Crystal & Space group & Case & Theory & Remark & Cleavage energy [J/m2] \\
\hline
monoclinic CaSrI$_4$ & No. 10 & ultrathin sheet, 2L & r2SCAN+D3(BJ) & - & 0.16 \\
rhombohedral SrI$_2$ & No. 166 & ultrathin sheet, 3L & HSE06+D3 & - & 0.11 \\
monoclinic HfTe$_5$ & No. 8 & ultrathin sheet, 3L & rVV10 & - & 0.39 \\
monoclinic Sb$_6$STe$_8$ & No. 8 & ultrathin sheet, 2L & r2SCAN+D3(BJ) & - & 0.33 \\
monoclinic Pb$_5$S$_2$I$_6$ & No. 12 & ultrathin sheet, 3L & rVV10 & - & 0.47 \\
trigonal Pd$_2$FeO$_6$ & No. 162 & ultrathin sheet, thickness 1 layer & r2SCAN+rVV10 & doubtful & 0.46 \\
monoclinic SnGeSSe$_3$ & No. 8 & ultrathin sheet, thickness 1 layer & PET-MAD-S 1.6+D3(BJ) (machine-learned potential) & - & 0.32 \\
Sn2Pt2SSe7 & Cm & sheet, 2 layers & r2SCAN+rVV10 & - & 0.35 \\
hexagonal BiTeCl & No. 186 & ultrathin sheet, thickness 1 layer & r2SCAN+D3(BJ) & - & 0.26 \\
monoclinic BiSeI & No. 11 & ultrathin sheet, thickness 1 layer & HSE06+D3 & - & 0.15 \\
monoclinic GaCl & No. 12 & ultrathin sheet, 3L & HSE06+D3 & - & 0.13 \\
TaWReS6 & Cm & sheet, 2 layers & SevenNet-0+D3(BJ) (machine-learned potential) & - & 0.58 \\
rhombohedral SbSeCl & No. 166 & ultrathin sheet, 2L & HSE06+D3 & - & 0.20 \\
Sb2STe2 & R-3m & sheet, 1 layer & HSE06+D3 & - & 0.25 \\
trigonal TeAsCl & No. 156 & ultrathin sheet, 2L & r2SCAN+D3(BJ) & - & 0.54 \\
monoclinic SnHf$_2$SSe$_5$ & No. 8 & ultrathin sheet, 2L & r2SCAN+D3(BJ) & - & 0.32 \\
ZrTiS4 & P2/m & sheet, 2 layers & rev-vdW-DF2 & - & 0.36 \\
trigonal CoCl$_3$ & No. 162 & ultrathin sheet, thickness 1 layer & r2SCAN+rVV10 & - & 0.21 \\
monoclinic Bi$_5$SbS$_3$Te$_6$ & No. 8 & ultrathin sheet, thickness 1 layer & LDA & - & 0.25 \\
HfSTe & P21/m & sheet, 2 layers & r2SCAN+D3(BJ) & - & 0.29 \\
monoclinic TaZr$_4$S$_{10}$ & No. 12 & ultrathin sheet, 2L & r2SCAN+D3(BJ) & - & 0.39 \\
RhBr3 & C2/m & sheet, 2 layers & HSE06+D3 & - & 0.18 \\
TaNi2Te2 & Pnma & sheet, 2 layers & r2SCAN+rVV10 & - & 0.38 \\
monoclinic MoWS$_2$Te$_2$ & No. 10 & ultrathin sheet, thickness 1 layer & rVV10 & - & 0.46 \\